Computed values

Calculations on VCuCd2 (P4/mmm) (in the VCuGa2 lattice) with LDA (VWN) yield a mean density of states in a window of roughly ±0.2 eV centred on EF of 0.995 states/eV per atom, an average Fermi velocity of 2.281 10⁵ m/s and a max. atomic spin moment ms of 0.000 μB. With rSCAN, we obtain for MoTaS2Te2 (P-6m2) a mean density of states in a window of roughly ±0.2 eV centred on EF of 0.668 states/eV per atom. With r2SCAN+rVV10, we obtain for Zr2Ni4GaSb (P-3m1) (-1% uniaxial strain along [1-100]) a mean density of states in a window of roughly ±0.2 eV centred on EF of 0.503 states/eV per atom. Calculations on Fe3Sn2 (R-3m) (under biaxial strain of -1.5% in the (0001) plane) with r2SCAN yield a mean density of states in a window of roughly ±0.2 eV centred on EF of 0.481 states/eV per atom, a near-EF spin polarization of -18.81 % and a max. atomic spin moment ms of 2.410 μB. In experiments on unstrained Fe3Sn2 (rhombohedral, R-3m), the ordered moment is 2.02 μB (for Fe, 4.2 K). Calculations on TiS (P63/mmc) (at 3 gigapascals) with PBEsol (remark: doubtful: the average over energy may be far from the value at the Fermi level itself, and can even change the other way) yield a mean density of states in a window of roughly ±0.2 eV centred on EF of 0.547 states/eV per atom. Calculations on ZrV2C2 (Immm) with HSE06 yield a mean density of states in a window of roughly ±0.2 eV centred on EF of 0.276 states/eV per atom. With PBEsol, we obtain for Pt2Ge3 (P63/mmc) a mean density of states in a window of roughly ±0.2 eV centred on EF of 0.365 states/eV per atom. Calculations on LaZnSn2 (P21/m) with r2SCAN yield a mean density of states in a window of roughly ±0.2 eV centred on EF of 0.386 states/eV per atom. Calculations on YCrFeCoC (Pmmm) with r2SCAN yield a mean density of states in a window of roughly ±0.2 eV centred on EF of 0.578 states/eV per atom, a near-EF spin polarization of -70.60 % and a max. atomic spin moment ms of 2.214 μB. Calculations on CoZn (P4/mmm) with PBEsol yield a mean density of states in a window of roughly ±0.2 eV centred on EF of 1.542 states/eV per atom, an average Fermi velocity of 2.332 10⁵ m/s, a near-EF spin polarization of -78.92 % and a max. atomic spin moment ms of 1.140 μB. Calculations on TaFe4Hg (F-43m) with HISS yield a mean density of states in a window of roughly ±0.2 eV centred on EF of 0.415 states/eV per atom, a near-EF spin polarization of -25.48 % and a max. atomic spin moment ms of 3.119 μB. Calculations on BaNi3Si (P4/nmm) with LDA yield a mean density of states in a window of roughly ±0.2 eV centred on EF of 0.834 states/eV per atom. Calculations on Ag2Ir5 (I4/mmm) with r2SCAN+rVV10 yield a mean density of states in a window of roughly ±0.2 eV centred on EF of 0.736 states/eV per atom. With LDA, we obtain for RhCu3 (I4/mmm) a mean density of states in a window of roughly ±0.2 eV centred on EF of 0.693 states/eV per atom and an average Fermi velocity of 2.213 10⁵ m/s. With PBEsol, we obtain for Y6Te2S (C2/m) (remark: doubtful: the cell's symmetry or starting geometry may have kept it from a lower structure) a mean density of states in a window of roughly ±0.2 eV centred on EF of 1.139 states/eV per atom. With r2SCAN, we obtain for Ce2HfN2S2 (I4/mmm) a mean density of states in a window of roughly ±0.2 eV centred on EF of 0.842 states/eV per atom, a near-EF spin polarization of 99.46 % and a max. atomic spin moment ms of 0.960 μB. With PBEsol, we obtain for Mo2AlN (P63/mmc) (+2% biaxial strain in the (11-20) plane, other dimensions held) a mean density of states in a window of roughly ±0.2 eV centred on EF of 0.753 states/eV per atom, an E_strained − E_unstrained of 14.96 meV atom⁻¹ and a mean in-plane stress (negative in compression) of 9.589 GPa. With vdW-DF3-opt2, we obtain for Sc4InGaC2 (R-3m) a mean density of states in a window of roughly ±0.2 eV centred on EF of 0.529 states/eV per atom. With LDA (VWN), we obtain for RuAlCo (Pmm2) (remark: not the ground state) a mean density of states in a window of roughly ±0.2 eV centred on EF of 0.696 states/eV per atom, a near-EF spin polarization of 4.12 % and a max. atomic spin moment ms of 0.984 μB. With optB86b-vdW, we obtain for a sheet of SnMoTe4 a mean density of states in a window of roughly ±0.2 eV centred on EF of 0.697 states/eV per atom. Calculations on Fe7Al2 (P-3m1) with r2SCAN yield a mean density of states in a window of roughly ±0.2 eV centred on EF of 0.512 states/eV per atom, a near-EF spin polarization of -36.91 % and a max. atomic spin moment ms of 2.603 μB. With PBEsol, we obtain for CoPt2 (I4/mmm) (under biaxial strain of -1% in the (001) plane) a mean density of states in a window of roughly ±0.2 eV centred on EF of 0.891 states/eV per atom, an average Fermi velocity of 4.570 10⁵ m/s, a near-EF spin polarization of -43.53 %, a max. atomic spin moment ms of 1.924 μB and a mean in-plane stress (negative in compression) of -4.427 GPa. With LDA (VWN), we obtain for Si2Te3 (P-31m) a mean density of states in a window of roughly ±0.2 eV centred on EF of 0.374 states/eV per atom. With PBEsol, we obtain for Be4OsGe (F-43m) a mean density of states in a window of roughly ±0.2 eV centred on EF of 0.187 states/eV per atom, an isotropic shear modulus μ (Hill approximation) of 83.79 GPa, an E_Hill of 218.8 GPa, an elastic constant C11 of 392.5 GPa, an elastic constant C12 of 84.85 GPa and an elastic constant C44 of 54.42 GPa. Calculations on Y2Hf2Ir3 (R-3m) with MS2 yield a mean density of states in a window of roughly ±0.2 eV centred on EF of 0.358 states/eV per atom. With PBEsol, we obtain for PbO2 (I41/amd) (under biaxial strain of +2% in the (100) plane) a mean density of states in a window of roughly ±0.2 eV centred on EF of 0.677 states/eV per atom, an E_strained − E_unstrained of 7.264 meV atom⁻¹ and a mean in-plane stress (negative in compression) of 3.395 GPa. Calculations on WC-type NbN (P-6m2) (+2.25% shear deformation between [1-100] and [0001]) with HSE06 yield a mean density of states in a window of roughly ±0.2 eV centred on EF of 0.027 states/eV per atom, an E_strained − E_unstrained of 4.186 meV atom⁻¹ and a shear stress τ of 5.586 GPa. With LDA, we obtain for Sr5Pd (P4/mmm) a mean density of states in a window of roughly ±0.2 eV centred on EF of 0.852 states/eV per atom. Calculations on Ni3CuAl2 (P3m1) (-1.2% biaxial strain in the (11-20) plane) with PBEsol yield a mean density of states in a window of roughly ±0.2 eV centred on EF of 0.685 states/eV per atom, an E_strained − E_unstrained of 3.148 meV atom⁻¹ and a mean in-plane stress (negative in compression) of -3.587 GPa. Calculations on TiMoSe4 (Cmm2) with vdW-DF-cx yield a mean density of states in a window of roughly ±0.2 eV centred on EF of 0.674 states/eV per atom. With HISS, we obtain for SrPd3B (Imma) a mean density of states in a window of roughly ±0.2 eV centred on EF of 0.212 states/eV per atom. Calculations on Ir6Pt (C2/m) with r2SCAN yield a mean density of states in a window of roughly ±0.2 eV centred on EF of 0.915 states/eV per atom, an isotropic shear modulus μ (Hill approximation) of 211.7 GPa, an E_Hill of 531.2 GPa, a Hill-averaged Poisson ratio of 0.255, a longitudinal sound speed in the polycrystalline material of 5.372 km s⁻¹ and a transverse wave speed cT in a polycrystalline solid of 3.082 km s⁻¹.